Task: estimate the r2SCAN meta-GGA result for As3Cd5ClO12 (P63/m).
Answer: mean Bader charge on cadmium atoms 1.41 e, mean Bader charge on arsenic atoms 2.79 e, mean Bader charge on oxygen atoms -1.23 e and mean Bader charge on chlorine atoms -0.62 e

Q: What does r2SCAN+U give for MgMnGaO4 (P4122)?
A: The mean Bader charge on magnesium atoms is 1.75 e, the mean Bader charge on manganese atoms is 1.83 e, the mean Bader charge on gallium atoms is 1.98 e and the mean Bader charge on oxygen atoms is -1.39 e.

Task: estimate the r2SCAN meta-GGA result for Au4Y3Zn2 (Amm2).
Answer: mean Bader charge on yttrium atoms 1.78 e, mean Bader charge on gold atoms -1.36 e and mean Bader charge on zinc atoms 0.04 e

Q: What does r2SCAN meta-GGA give for B4CsH16Lu (I41/a)?
A: The mean Bader charge on cesium atoms is 0.91 e, the mean Bader charge on lutetium atoms is 2.05 e, the mean Bader charge on boron atoms is 1.76 e and the mean Bader charge on hydrogen atoms is -0.63 e.

Q: What does r2SCAN meta-GGA give for NiSn3Y3 (C2/m)?
A: The mean Bader charge on yttrium atoms is 1.57 e, the mean Bader charge on nickel atoms is -0.84 e and the mean Bader charge on tin atoms is -1.29 e.

Task: estimate the r2SCAN meta-GGA result for CaO6Pb2U (P21/c).
Answer: mean Bader charge on calcium atoms 1.61 e, mean Bader charge on lead atoms 1.38 e, mean Bader charge on uranium atoms 2.94 e and mean Bader charge on oxygen atoms -1.22 e

Task: estimate the r2SCAN meta-GGA result for Ni2Ga3 (P-3m1).
Answer: mean Bader charge on nickel atoms -0.47 e and mean Bader charge on gallium atoms 0.31 e

Q: What does r2SCAN meta-GGA give for TiPt (P21/m)?
A: The mean Bader charge on titanium atoms is 1.48 e and the mean Bader charge on platinum atoms is -1.48 e.

Q: What does r2SCAN meta-GGA give for Ho5Zr3Ni16As12 (P-62m)?
A: The mean Bader charge on holmium atoms is 1.66 e, the mean Bader charge on zirconium atoms is 1.64 e, the mean Bader charge on nickel atoms is -0.17 e and the mean Bader charge on arsenic atoms is -0.87 e.

Task: estimate the r2SCAN+rVV10 result for Bi5Mg2Rh (Cmcm).
Answer: mean Bader charge on magnesium atoms 1.52 e, mean Bader charge on rhodium atoms -1.43 e and mean Bader charge on bismuth atoms -0.32 e

Q: What does r2SCAN+rVV10 give for Ba2PbS6U (C2/m)?
A: The mean Bader charge on barium atoms is 1.54 e, the mean Bader charge on lead atoms is 1.11 e, the mean Bader charge on uranium atoms is 2.17 e and the mean Bader charge on sulfur atoms is -1.06 e.

Q: What does r2SCAN meta-GGA give for AsAu4Ge3Sr2 (P-4m2)?
A: The mean Bader charge on strontium atoms is 1.46 e, the mean Bader charge on gold atoms is -0.77 e, the mean Bader charge on germanium atoms is 0.12 e and the mean Bader charge on arsenic atoms is -0.22 e.